First-principles data

Within DFT-PBEsol, the Ru(10-10)/N/Ru(10-10) sandwich (hcp Ru, 6.9 N atoms per nm²) (stack given from the bottom upwards, close-packed rows aligned) (remark: the same calculation in r2SCAN missed its lab check; an idealized interface) is found to have a minimum work of separation of 4.22 J/m^2.
the Σ73 (1 1 12)[1-10] symmetric tilt grain boundary in bcc Mo was studied in DFT-PBEsol (remark: not checked against measurements; may depend on the cell's size), where its separation work equals 5.59 J/m^2.
Within DFT-PBEsol, the fcc Ir(111) junction with an Si areal density of 12.1 × 10¹⁸ m⁻² between the two Ir leads (order bottom → top, close-packed rows parallel, leads in twin relation) (remark: the same calculation in r2SCAN missed its lab check; an idealized interface) is found to have a minimum work of separation of 4.04 J/m^2.
the Σ75 (7-51)[11-2] symmetric tilt grain boundary in bcc W was studied in RPBE (remark: not checked against measurements), where its separation work equals 4.28 J/m^2.
the Σ61 (954)[-111] symmetric tilt grain boundary in fcc Cu was studied in DFT-PBEsol (remark: not checked against measurements; a lower structure may exist), where its separation work equals 2.92 J/m^2.
Within DFT-r2SCAN, the fcc Rh(001) junction with an O areal density of 15.6 × 10¹⁸ m⁻² between the two Rh leads (stack given from the bottom upwards, close-packed rows aligned) (remark: this method missed its lab check; an idealized interface) is found to have a minimum work of separation of 1.75 J/m^2.